Simulation summary

full-Heusler Co2FeAl, W_Co, 1 in every 16 substituted
functional: LDA
mean density of states in a window of roughly ±0.4 eV centred on EF: 0.724 states/eV per atom
spin polarization around the Fermi energy: -34.41 %
total magnetic moment per cell: 35.76 μB
largest atomic spin magnetic moment: 2.623 μB

CaIrRu (Imma)
functional: r²SCAN
mean density of states in a window of roughly ±0.4 eV centred on EF: 1.096 states/eV per atom
G_VRH: 45.73 GPa
polycrystalline Young's modulus (Hill): 125.6 GPa
νH: 0.373
polycrystalline longitudinal sound velocity: 4.657 km s⁻¹
polycrystalline shear wave velocity: 2.092 km s⁻¹

SrPdSb (I41md)
functional: PBEsol
mean density of states in a window of roughly ±0.4 eV centred on EF: 0.441 states/eV per atom

TaSi2 (P3212), Pt_Si, 1 in every 18 substituted
functional: r²SCAN
mean density of states in a window of roughly ±0.4 eV centred on EF: 0.293 states/eV per atom

Ag15HgAl8 (C2/m)
functional: r²SCAN
mean density of states in a window of roughly ±0.4 eV centred on EF: 0.242 states/eV per atom

Y5Si3 (P63/mcm), Nb substituting for Si, 1 in 12
functional: r²SCAN
mean density of states in a window of roughly ±0.4 eV centred on EF: 0.633 states/eV per atom

MgIrP (P21/c), Pt_Ir, 12.5% Pt doping
functional: mBEEF
mean density of states in a window of roughly ±0.4 eV centred on EF: 0.218 states/eV per atom

AgPSe (Pnma)
functional: r2SCAN-L
remark: doubtful: the average over energy may be far from the value at the Fermi level itself, and can even change the other way
mean density of states in a window of roughly ±0.4 eV centred on EF: 0.132 states/eV per atom

ScPdIn2 (C2/m), Pb_In (12-fold site), 1 in every 16 substituted
functional: r2SCAN+rVV10
mean density of states in a window of roughly ±0.4 eV centred on EF: 0.528 states/eV per atom

Pd5ZnP (P4/mmm)
functional: PBEsol
mean density of states in a window of roughly ±0.4 eV centred on EF: 0.478 states/eV per atom

Ti3AlC (C2/m), Au substituting for Al, 1 in 7
functional: HSE06
mean density of states in a window of roughly ±0.4 eV centred on EF: 0.438 states/eV per atom

ScTiIrNi (F-43m), neutral Ti_Ir, 32-atom simulation cell
functional: PBEsol
mean density of states in a window of roughly ±0.4 eV centred on EF: 0.936 states/eV per atom
spin polarization around the Fermi energy: 0.07 %
total magnetic moment per cell: 2.544 μB
largest atomic spin magnetic moment: 1.022 μB

Nb3Au2 (I4/mmm), Fe_Au, 1 in every 10 substituted
functional: HISS
mean density of states in a window of roughly ±0.4 eV centred on EF: 0.455 states/eV per atom
spin polarization around the Fermi energy: 0.85 %
total magnetic moment per cell: 2.647 μB
largest atomic spin magnetic moment: 3.191 μB

Sc3AgAl3Ge2 (P31m), neutral V_Al, 27-atom simulation cell
functional: LDA
mean density of states in a window of roughly ±0.4 eV centred on EF: 0.516 states/eV per atom

Ta2Nb2Cr6CoNi (P2/m)
functional: r²SCAN
remark: doubtful: the cells may be in different spin or electronic states, so their differences needn't come from the stated change
mean density of states in a window of roughly ±0.4 eV centred on EF: 1.208 states/eV per atom
E_mix (ref. TaNbCr3Co and TaNbCr3Ni, both P2/m): 21.97 meV atom⁻¹

Sc3InN2 (P63/mmc), C_N, 1 in every 12 substituted
functional: r²SCAN
remark: doubtful
mean density of states in a window of roughly ±0.4 eV centred on EF: 0.327 states/eV per atom

Ba4Zn3Ge (Pmm2), neutral Zn vacancy (site 1 of 3), 32-atom cell
functional: PBEsol
mean density of states in a window of roughly ±0.4 eV centred on EF: 0.890 states/eV per atom

Hf3ZrTa2W2Si4 (Pm)
functional: r²SCAN
mean density of states in a window of roughly ±0.4 eV centred on EF: 0.249 states/eV per atom
E_mix (ref. Hf2TaWSi2 and Zr2TaWSi2, both Pmn21): 0.390 meV atom⁻¹

MoCo2Ni (Fmmm)
functional: HSE06
mean density of states in a window of roughly ±0.4 eV centred on EF: 0.597 states/eV per atom
G_VRH: 134.3 GPa
polycrystalline Young's modulus (Hill): 348.3 GPa
νH: 0.296
polycrystalline longitudinal sound velocity: 6.775 km s⁻¹
polycrystalline shear wave velocity: 3.644 km s⁻¹

V5Sb4 (I4/m), Nb_V (12-fold site), 1 in every 15 substituted
functional: PBEsol
mean density of states in a window of roughly ±0.4 eV centred on EF: 0.699 states/eV per atom

CoCuO3 (R-3), neutral Co vacancy, 40-atom cell
functional: MS-B86bl
mean density of states in a window of roughly ±0.4 eV centred on EF: 0.399 states/eV per atom
spin polarization around the Fermi energy: -27.35 %
total magnetic moment per cell: 18.84 μB
largest atomic spin magnetic moment: 0.849 μB

MnNi5P (P4/mmm), neutral V_Mn, 28-atom simulation cell
functional: HSE06
mean density of states in a window of roughly ±0.4 eV centred on EF: 0.320 states/eV per atom
spin polarization around the Fermi energy: -9.57 %
total magnetic moment per cell: 18.73 μB
largest atomic spin magnetic moment: 4.180 μB

Ti8CoRu11Ir4Al8 (I4mm)
functional: r²SCAN
mean density of states in a window of roughly ±0.4 eV centred on EF: 0.266 states/eV per atom

Hf2TiMoC2N2 (C2)
functional: LDA
mean density of states in a window of roughly ±0.4 eV centred on EF: 0.362 states/eV per atom

Mn4AlSnC2 (P-6m2), neutral Al vacancy, 32-atom cell
functional: r²SCAN
remark: not the ground state
mean density of states in a window of roughly ±0.4 eV centred on EF: 0.519 states/eV per atom
spin polarization around the Fermi energy: -31.08 %
largest atomic spin magnetic moment: 2.796 μB

Ca2IrRhGe4 (Amm2)
functional: vdW-DF-cx
mean density of states in a window of roughly ±0.4 eV centred on EF: 0.429 states/eV per atom

Ni3AgIn2 (P-6m2), Zn_In (6-fold site), 1 in every 12 substituted
functional: r2SCAN+rVV10+SOC
mean density of states in a window of roughly ±0.4 eV centred on EF: 0.753 states/eV per atom

Ba4Ga2O (P21/m), neutral Ga interstitial, 28-atom cell
functional: r²SCAN
mean density of states in a window of roughly ±0.4 eV centred on EF: 0.629 states/eV per atom

Sc2IrNi3 (R-3m)
functional: LDA (VWN)
mean density of states in a window of roughly ±0.4 eV centred on EF: 0.900 states/eV per atom

WCoGe2Si2 (P4/mmm)
functional: WC
mean density of states in a window of roughly ±0.4 eV centred on EF: 0.365 states/eV per atom

Pt2Te3 (R-3m), Cd_Pt (next to 3 Pt and 3 Te), 1 in every 16 substituted
functional: mBEEF
mean density of states in a window of roughly ±0.4 eV centred on EF: 0.340 states/eV per atom

Zr3Ti2Sb3 (P63/mcm)
functional: HSE06
mean density of states in a window of roughly ±0.4 eV centred on EF: 0.668 states/eV per atom